Computed values

crystal  space group  case  functional  result
K3CO4  C2  -  the learned potential PET-MAD, at its own relaxed structure and not DFT's  volume, as a learned potential alone relaxes it 17.28 Å³ per atom; formation energy, as a learned potential alone relaxes it -1.677 eV per atom; energy above rivals, as a learned potential alone relaxes it 64 meV per atom
SrNi3O6  P-31m  -  r²SCAN+rVV10  density 5.03 g/cm³; cohesive energy 4.91 eV/atom
YTi3(BO3)4  R32  -  r²SCAN  largest atomic moment 0.71 μB; magnetisation 0.00 T
NiMn2O6  Pnnm  element: Li  r²SCAN+U  mean voltage of filling it with Li 3.96 V; capacity on filling it with Li 193 mAh/g